TPSS gives Ge2SeTe (space group R3m) (R3m order with 55% unlike pairs) (remark: doubtful: it includes the strain energy of another functional's geometry) an energy relative to the R3m order with 40% unlike pairs of 5.603 meV/atom.